First-principles data

PBEsol predicts that Ti$_{6}$InSn$_{2}$ [P$\bar{6}$2m, #189] (remark: without LO-TO splitting) has an ω$_{max}$(Γ) of 297 1/cm.